{"compound": "ZrV2N", "space_group": "P4/nmm", "method": "OFR2", "formation energy [eV/atom]": -0.99}
{"compound": "NbCoGe", "space_group": "Pnma", "system": "+2.25% [001] uniaxial strain", "method": "vdW-DF2", "calculated band gap [eV]": 0.00}
{"compound": "Sr₃Li₂Zn₂Sb₄", "space_group": "P-3m1", "method": "SOGGA", "formation energy [eV/atom]": -0.69}
{"compound": "ordered Mg₀.₅Zn₀.₅Se", "space_group": "P3m1", "system": "+1.5% [0001] uniaxial strain", "method": "vdW-DF-C09", "electron effective mass [m_e]": 0.14}
{"compound": "InGa4As5", "space_group": "Cm", "method": "GFN1-xTB (tight binding)", "bulk modulus [GPa]": 59}
{"compound": "BaAg₂ZnPb", "space_group": "Imm2", "method": "DFT (PBEsol)", "bulk modulus [GPa]": 53}
{"compound": "Ta₂W₃CrN₆", "space_group": "C2/m", "method": "DFT (r2SCAN)", "volume [Å³/atom]": 10.0}
{"compound": "FeAg₃", "space_group": "Pm-3m", "method": "DFT (r2SCAN)", "remark": "not the ground state; doubtful: the run may have ended in a false, metastable or unconverged electronic or spin state", "density of states within about 0.2 eV of the Fermi level [states/eV per atom]": 1.539, "mean Fermi velocity [10⁵ m/s]": 2.191, "spin polarisation near the Fermi level [%]": -81.65, "largest spin moment on one atom [μB]": 3.343}
{"compound": "VB₄", "space_group": "Immm", "system": "using the NbB₄ cell parameters", "method": "hybrid DFT (HSE06)", "calculated band gap [eV]": 0.00}
{"compound": "ZrNiCuSi₂", "space_group": "I-4m2", "method": "r²SCAN+rVV10", "volume [Å³/atom]": 13.8}
{"compound": "V₂RuIrRh₈", "space_group": "C2/m", "system": "sheared by +1.2% between the [100] and [010] axes", "method": "optB88-vdW", "density of states within about 0.4 eV of the Fermi level [states/eV per atom]": 0.945}
{"compound": "hafnium sesquioxide", "space_group": "C2/m", "system": "+1.5% [010] uniaxial strain", "method": "DFT (r2SCAN)", "lattice constant a [Å]": 5.323, "lattice constant b [Å]": 9.307, "lattice constant c [Å]": 5.422, "density [g/cm³]": 10.41, "mean distance to the nearest neighbour [Å]": 2.133, "shortest distance from Hf to its first shell of neighbours [Å]": 2.101}